Simulation summary

gaseous ReOCl, name: chlorooxorhenium | ωB97M-V//ωB97X-D3(BJ) (remark: the singlet is spin-contaminated, so the true gap is probably about twice this) | electronic energy of the singlet relative to the triplet 0.35 eV